InAl₃P₄ (space group P-43m), Bi(In), alloy with ordered site occupancies / DD-RSH-CAM / distance between Bi and its nearest neighbor P in the +2 charge state: 2.58 Å / displacement of Bi from the lattice site in charge state +2: 0.00 Å / distance between Bi and its nearest neighbor P in the +1 charge state: 2.65 Å / displacement of Bi from the lattice site in charge state +1: 0.01 Å / distance between Bi and its nearest neighbor P in the 0 charge state: 2.70 Å / displacement of Bi from the lattice site in charge state 0: 0.01 Å